First-principles data

AuSbO3 in C2/m was studied in r²SCAN, where its Vzz(Sb) equals 8.34 ×10²¹ V/m², its η of the EFG at Sb equals 0.79, its modulus of the antimony nuclear quadrupole coupling e²Qq/h equals 110 MHz and its highest zero-field quadrupole resonance frequency of the Sb nuclei equals 30.0 MHz.

Within r²SCAN, Ba2Ag7Zn in #115 is found to have a Vzz(Ba) of -0.32 ×10²¹ V/m², a η of the EFG at Ba of 0.14, a modulus of the barium nuclear quadrupole coupling e²Qq/h of 1.85 MHz, a highest zero-field quadrupole resonance frequency of the Ba nuclei of 0.927 MHz, a Vzz(Zn) of 3.11 ×10²¹ V/m² and a η of the EFG at Zn of 0.00.

Nb2Ga3Al4 in #12 was studied in r²SCAN, where its Vzz(Nb) equals -5.62 ×10²¹ V/m², its η of the EFG at Nb equals 0.45, its modulus of the niobium nuclear quadrupole coupling e²Qq/h equals 43.5 MHz and its highest zero-field quadrupole resonance frequency of the Nb nuclei equals 7.12 MHz.

Within r²SCAN, Lu3Ru in Pnma is found to have a Vzz(Ru) of 5.00 ×10²¹ V/m², a η of the EFG at Ru of 0.00, a modulus of the ruthenium nuclear quadrupole coupling e²Qq/h of 55.6 MHz and a highest zero-field quadrupole resonance frequency of the Ru nuclei of 16.7 MHz.

Within r²SCAN, BaIr2P2 in #154 is found to have a Vzz(Ba) of 6.67 ×10²¹ V/m², a η of the EFG at Ba of 0.66, a modulus of the barium nuclear quadrupole coupling e²Qq/h of 38.0 MHz, a highest zero-field quadrupole resonance frequency of the Ba nuclei of 20.4 MHz, a Vzz(P) of -2.01 ×10²¹ V/m² and a η of the EFG at P of 0.58.

Within r2SCAN+rVV10, Na2SrCeBr8 in #10 is found to have a Vzz(Na) of 0.53 ×10²¹ V/m², a η of the EFG at Na of 0.21, a modulus of the sodium nuclear quadrupole coupling e²Qq/h of 1.34 MHz, a highest zero-field quadrupole resonance frequency of the Na nuclei of 0.674 MHz, a Vzz(Sr) of -8.06 ×10²¹ V/m² and a η of the EFG at Sr of 0.46.

Within r²SCAN, Na2Ca2F7 in #115 is found to have a Vzz(Na) of 1.26 ×10²¹ V/m², a η of the EFG at Na of 0.26, a modulus of the sodium nuclear quadrupole coupling e²Qq/h of 3.18 MHz, a highest zero-field quadrupole resonance frequency of the Na nuclei of 1.61 MHz, a Vzz(Ca) of 0.71 ×10²¹ V/m² and a η of the EFG at Ca of 0.60.

BaScTe3 in #62 was studied in r2SCAN+rVV10, where its Vzz(Ba) equals -1.22 ×10²¹ V/m², its η of the EFG at Ba equals 0.64, its modulus of the barium nuclear quadrupole coupling e²Qq/h equals 6.95 MHz, its highest zero-field quadrupole resonance frequency of the Ba nuclei equals 3.70 MHz, its Vzz(Sc) equals -1.38 ×10²¹ V/m² and its η of the EFG at Sc equals 0.63.

Within r²SCAN, Ag2ZnAl3 in P63/mmc is found to have a Vzz(Ag) of -2.83 ×10²¹ V/m², a η of the EFG at Ag of 0.00, a Vzz(Zn) of -5.54 ×10²¹ V/m², a η of the EFG at Zn of 0.00, a modulus of the zinc nuclear quadrupole coupling e²Qq/h of 16.3 MHz and a highest zero-field quadrupole resonance frequency of the Zn nuclei of 4.90 MHz.

Within r²SCAN, Y3Sc2Ag3 in #71 is found to have a Vzz(Sc) of 2.77 ×10²¹ V/m², a η of the EFG at Sc of 0.44, a modulus of the scandium nuclear quadrupole coupling e²Qq/h of 14.8 MHz and a highest zero-field quadrupole resonance frequency of the Sc nuclei of 3.10 MHz.

KCdCo2Cl8 in #2 was studied in r2SCAN+U+rVV10, where its Vzz(K) equals 0.44 ×10²¹ V/m², its η of the EFG at K equals 0.77, its modulus of the potassium nuclear quadrupole coupling e²Qq/h equals 0.646 MHz, its highest zero-field quadrupole resonance frequency of the K nuclei equals 0.353 MHz, its Vzz(Cd) equals 2.12 ×10²¹ V/m² and its η of the EFG at Cd equals 0.60.

Within r²SCAN, Ti4NiIr in P4/mmm is found to have a Vzz(Ni) of -1.61 ×10²¹ V/m², a η of the EFG at Ni of 0.00, a modulus of the nickel nuclear quadrupole coupling e²Qq/h of 6.32 MHz and a highest zero-field quadrupole resonance frequency of the Ni nuclei of 3.16 MHz.

ordered CoGa0.25Al0.75 in #47 was studied in r²SCAN, where its Vzz(Ga) equals 0.57 ×10²¹ V/m², its η of the EFG at Ga equals 0.25, its modulus of the gallium nuclear quadrupole coupling e²Qq/h equals 2.36 MHz and its highest zero-field quadrupole resonance frequency of the Ga nuclei equals 1.19 MHz.

CsNaTiBr6 in #149 was studied in r2SCAN+rVV10, where its Vzz(Br) equals 20.7 ×10²¹ V/m², its η of the EFG at Br equals 0.06, its modulus of the bromine nuclear quadrupole coupling e²Qq/h equals 154 MHz and its highest zero-field quadrupole resonance frequency of the Br nuclei equals 77.2 MHz.

Within r²SCAN, TmNi3Ga2 in P6/mmm is found to have a Vzz(Ga) of -9.08 ×10²¹ V/m², a η of the EFG at Ga of 0.57, a modulus of the gallium nuclear quadrupole coupling e²Qq/h of 37.6 MHz and a highest zero-field quadrupole resonance frequency of the Ga nuclei of 19.8 MHz.

Within r2SCAN+rVV10, C9H6INO in P21/c is found to have a Vzz(O) of 25.1 ×10²¹ V/m², a η of the EFG at O of 0.50, a modulus of the oxygen nuclear quadrupole coupling e²Qq/h of 15.5 MHz, a highest zero-field quadrupole resonance frequency of the O nuclei of 4.46 MHz, a Vzz(N) of 3.50 ×10²¹ V/m² and a η of the EFG at N of 0.43.

Within r²SCAN, MgTi3Zn4 in #47 is found to have a Vzz(Mg) of 1.21 ×10²¹ V/m², a η of the EFG at Mg of 0.36, a modulus of the magnesium nuclear quadrupole coupling e²Qq/h of 5.81 MHz and a highest zero-field quadrupole resonance frequency of the Mg nuclei of 1.70 MHz.

Ca2Pd3CuSn4 in #115 was studied in r²SCAN, where its Vzz(Ca) equals 0.78 ×10²¹ V/m², its η of the EFG at Ca equals 0.26, its modulus of the calcium nuclear quadrupole coupling e²Qq/h equals 0.766 MHz, its highest zero-field quadrupole resonance frequency of the Ca nuclei equals 0.163 MHz, its Vzz(Cu) equals 0.68 ×10²¹ V/m² and its η of the EFG at Cu equals 0.00.

Within r²SCAN, BeAsH in #26 is found to have a Vzz(Be) of 0.078 ×10²¹ V/m², a η of the EFG at Be of 0.78, a modulus of the beryllium nuclear quadrupole coupling e²Qq/h of 0.100 MHz, a highest zero-field quadrupole resonance frequency of the Be nuclei of 0.055 MHz, a Vzz(As) of -31.0 ×10²¹ V/m² and a η of the EFG at As of 0.54.

Ba3Pd2 in #148 was studied in r²SCAN, where its Vzz(Pd) equals -7.58 ×10²¹ V/m², its η of the EFG at Pd equals 0.26, its modulus of the palladium nuclear quadrupole coupling e²Qq/h equals 121 MHz and its highest zero-field quadrupole resonance frequency of the Pd nuclei equals 35.8 MHz.

SrMgBe2H8 in #147 was studied in r²SCAN, where its Vzz(Sr) equals 0.84 ×10²¹ V/m², its η of the EFG at Sr equals 0.00, its modulus of the strontium nuclear quadrupole coupling e²Qq/h equals 6.18 MHz, its highest zero-field quadrupole resonance frequency of the Sr nuclei equals 1.03 MHz, its Vzz(Mg) equals -0.92 ×10²¹ V/m² and its η of the EFG at Mg equals 0.00.

Within r²SCAN, Cs2AmO4 in #139 is found to have a Vzz(Cs) of 0.168 ×10²¹ V/m², a η of the EFG at Cs of 0.96, a modulus of the cesium nuclear quadrupole coupling e²Qq/h of 0.014 MHz and a highest zero-field quadrupole resonance frequency of the Cs nuclei of 0.003 MHz.

CrP3O9 in C2/c was studied in r2SCAN+U, where its Vzz(Cr) equals -1.11 ×10²¹ V/m², its η of the EFG at Cr equals 0.64, its modulus of the chromium nuclear quadrupole coupling e²Qq/h equals 4.04 MHz and its highest zero-field quadrupole resonance frequency of the Cr nuclei equals 2.15 MHz.

Within r²SCAN, W2MoMn3B4 in #38 is found to have a Vzz(W) of -6.58 ×10²¹ V/m², a η of the EFG at W of 0.26, a Vzz(Mo) of 2.43 ×10²¹ V/m², a η of the EFG at Mo of 0.96, a modulus of the molybdenum nuclear quadrupole coupling e²Qq/h of 1.29 MHz and a highest zero-field quadrupole resonance frequency of the Mo nuclei of 0.344 MHz.

Within r²SCAN, CaY2Ir9 in R-3m is found to have a Vzz(Ca) of 3.26 ×10²¹ V/m², a η of the EFG at Ca of 0.00, a modulus of the calcium nuclear quadrupole coupling e²Qq/h of 3.22 MHz, a highest zero-field quadrupole resonance frequency of the Ca nuclei of 0.690 MHz, a Vzz(Y) of 3.37 ×10²¹ V/m² and a η of the EFG at Y of 0.00.

Within r²SCAN, CaAg(SeO4)2 in #12 is found to have a Vzz(Ag) of 15.1 ×10²¹ V/m², a η of the EFG at Ag of 0.23, a Vzz(Ca) of -2.91 ×10²¹ V/m², a η of the EFG at Ca of 0.09, a modulus of the calcium nuclear quadrupole coupling e²Qq/h of 2.88 MHz and a highest zero-field quadrupole resonance frequency of the Ca nuclei of 0.616 MHz.

SrZrBi3 in #57 was studied in r2SCAN+rVV10, where its Vzz(Sr) equals -1.50 ×10²¹ V/m², its η of the EFG at Sr equals 0.15, its modulus of the strontium nuclear quadrupole coupling e²Qq/h equals 11.1 MHz, its highest zero-field quadrupole resonance frequency of the Sr nuclei equals 1.85 MHz, its Vzz(Zr) equals -7.07 ×10²¹ V/m² and its η of the EFG at Zr equals 0.24.

BaFe4As12 in Im-3 was studied in r²SCAN, where its Vzz(As) equals -18.0 ×10²¹ V/m², its η of the EFG at As equals 0.49, its modulus of the arsenic nuclear quadrupole coupling e²Qq/h equals 136 MHz and its highest zero-field quadrupole resonance frequency of the As nuclei equals 70.4 MHz.

Within r²SCAN, Na6PdP2 in #166 is found to have a Vzz(P) of 0.80 ×10²¹ V/m² and a η of the EFG at P of 0.00.

Within r²SCAN, BaPdIn6 in #123 is found to have a Vzz(Ba) of 3.76 ×10²¹ V/m², a η of the EFG at Ba of 0.00, a modulus of the barium nuclear quadrupole coupling e²Qq/h of 21.5 MHz and a highest zero-field quadrupole resonance frequency of the Ba nuclei of 10.7 MHz.

YZrRu in P-62m was studied in r²SCAN, where its Vzz(Y) equals 3.00 ×10²¹ V/m², its η of the EFG at Y equals 0.72, its Vzz(Zr) equals 2.92 ×10²¹ V/m², its η of the EFG at Zr equals 0.30, its modulus of the zirconium nuclear quadrupole coupling e²Qq/h equals 12.4 MHz and its highest zero-field quadrupole resonance frequency of the Zr nuclei equals 3.66 MHz.

CoRhSi in P4/nmm was studied in r²SCAN, where its Vzz(Co) equals -3.19 ×10²¹ V/m², its η of the EFG at Co equals 0.26, its modulus of the cobalt nuclear quadrupole coupling e²Qq/h equals 32.4 MHz, its highest zero-field quadrupole resonance frequency of the Co nuclei equals 6.90 MHz, its Vzz(Rh) equals -4.59 ×10²¹ V/m² and its η of the EFG at Rh equals 0.05.